Crystal & Space group & System & Functional & Remark & Result \\
\hline
Cr2S3Se & P3m1 & neutral Se vacancy, 24-atom cell & vdW-DF-C09 & doubtful & net spin moment of the cell 3.997 μB; largest spin moment on one atom 1.489 μB \\
CoC14N2H18O5 & Pm, #6 & substitutional chlorine impurity at the oxygen site (site 1 of 5), 1 out of 5 & LDA & doubtful: the moment doesn't fit the electron count, so bands are partly filled on this k-mesh & net spin moment of the cell 2.297 μB; largest spin moment on one atom 2.280 μB \\
AlGa6N7 & Cm, #8 & neutral vacancy on the gallium sublattice (site 1 of 6), calculated in a cell of 28 atoms & PBEsol & - & net spin moment of the cell 3 μB; largest spin moment on one atom 0.528 μB \\
Ga4Ni3MnY2 & P-4m2, #115 & neutral vacancy on the gallium sublattice (site 2 of 3), calculated in a cell of 30 atoms & r2SCAN+rVV10 & doubtful & net spin moment of the cell 10.55 μB \\
CaSrSi & F-43m, #216 & neutral vacancy on the strontium sublattice, calculated in a cell of 24 atoms & HSE06 & - & net spin moment of the cell 2 μB; largest spin moment on one atom 0.225 μB \\
Cu3Au-type InNi3 & - & substitutional silicon impurity at the nickel site, 1 out of 24 & PBEsol & doubtful & net spin moment of the cell 0.004 μB \\
ordered Mg0.2Cd0.8S & Cm, #8 & substitutional chlorine impurity at the sulfur site (site 2 of 5), 1 out of 15 & GAM & doubtful: the moment doesn't fit the electron count, so bands are partly filled on this k-mesh & net spin moment of the cell 0.540 μB; largest spin moment on one atom 0.023 μB \\
kagome-staircase nickel orthovanadate & - & substitutional platinum impurity at the vanadium site, 1 out of 4 & PBEsol+U & - & net spin moment of the cell 11 μB; largest spin moment on one atom 1.665 μB \\
Rh7Cr & Fm-3m, #225 & neutral vacancy on the chromium sublattice, calculated in a cell of 32 atoms & r2SCAN+rVV10 & doubtful & net spin moment of the cell 5.291 μB \\
monoclinic tungstic oxide & P2_1/c, #14 & substitutional zinc impurity at the tungsten site (site 2 of 2), 1 out of 8 & optB88-vdW & doubtful: a missing or small moment may come from starting with too little spin, or none & net spin moment of the cell 0.000 μB; largest spin moment on one atom 0.000 μB \\
MgMnC2O6 & R-3 & neutral Mn vacancy, 40-atom cell & r2SCAN & - & net spin moment of the cell 13 μB; largest spin moment on one atom 4.332 μB \\
perovskite URbO3 & - & substitutional sodium impurity at the rubidium site, 1 out of 8 & Hartree-Fock & - & net spin moment of the cell 8 μB; largest spin moment on one atom 0.904 μB \\